First-principles data

We ran HSE06 on r2SCAN geometries on an O atom (bonded to 4 Zn; 3.76 Å from the defect) at interstitial H (charge -1; as H on metal; nearest metals Zn at 1.7 Å, In at 1.8 Å, Zn at 2.9 Å, Ga at 3.2 Å and In at 3.4 Å) in amorphous InGaZnO4 (cooled at 270 K/ps) (remark: such values missed their lab check; a learned potential made the glass; usually not the lowest form at this charge; includes a lasting rearrangement of the glass) and found that its quadrupole coupling C_Q of ¹⁷O is 1.91 MHz.